crystal, symmetry, method, result
Ga₃AlO₆, P1̄, DFT (r2SCAN), elastic constant (C11) 369 GPa; elastic constant (C12) 122 GPa; elastic constant (C13) 81.2 GPa; elastic constant (C22) 258 GPa; elastic constant (C23) 147 GPa; elastic constant (C33) 378 GPa
GaBF₄, Pnma, DFT (r2SCAN), elastic constant (C11) 20.8 GPa; elastic constant (C12) 16.4 GPa; elastic constant (C13) 3.5 GPa; elastic constant (C22) 26.9 GPa; elastic constant (C23) 5.6 GPa; elastic constant (C33) 20.5 GPa
TaNbAu₄, Cmmm, DFT (r2SCAN), elastic constant (C11) 227 GPa; elastic constant (C12) 150 GPa; elastic constant (C13) 150 GPa; elastic constant (C22) 229 GPa; elastic constant (C23) 150 GPa; elastic constant (C33) 227 GPa
Ba₂₀Ta₈O₃₉, C2, DFT (r2SCAN), elastic constant (C11) 158 GPa; elastic constant (C12) 70.2 GPa; elastic constant (C13) 77.8 GPa; elastic constant (C22) 124 GPa; elastic constant (C23) 62.3 GPa; elastic constant (C33) 174 GPa
BaMgSi, P4/nmm, DFT (r2SCAN), elastic constant (C11) 82.5 GPa; elastic constant (C12) 10.2 GPa; elastic constant (C13) 22.6 GPa; elastic constant (C33) 52.6 GPa; elastic constant (C44) 20.8 GPa; elastic constant (C66) 38.5 GPa
Ag2Pd14Te9, I4/m, DFT (r2SCAN), elastic constant (C16) -6.4 GPa
Mg4Au5Sn, P4/mmm, DFT (r2SCAN), elastic constant (C11) 105 GPa; elastic constant (C12) 82.0 GPa; elastic constant (C13) 83.0 GPa; elastic constant (C33) 101 GPa; elastic constant (C44) 23.0 GPa; elastic constant (C66) 42.9 GPa
TbPtGe₂, Immm, DFT (r2SCAN), elastic constant (C11) 206 GPa; elastic constant (C12) 61.5 GPa; elastic constant (C13) 98.6 GPa; elastic constant (C22) 254 GPa; elastic constant (C23) 75.6 GPa; elastic constant (C33) 187 GPa